With r2SCAN ΔSCF on r2SCAN+rVV10 geometries, we obtain for a Br atom (in Br3Hf; bonded to Hf; accepting an H bond from O; Br-Hf 2.56 Å; one of 2 alike) of the adsorbed product of the step O-H* + HfBr4 → O-HfBr3* + HBr on hydroxyl-covered (0001) face of alpha-Al$_{2}$O$_{3}$ bearing 15.3 bridged OH groups per square nanometre (adsorbate coverage of 0.73 per nm²) (remark: not checked against measurements; the product may have lower forms) a core-level Br 3d5/2 binding-energy shift (relative to Br bonded to Hf in gaseous HfBr4) of -3.12 eV, an initial-state part of the Br 3d5/2 shift (relative to Br bonded to Hf in gaseous HfBr4) of -2.34 eV and a final-state (screening) part of the Br 3d5/2 shift (relative to Br bonded to Hf in gaseous HfBr4) of -0.78 eV.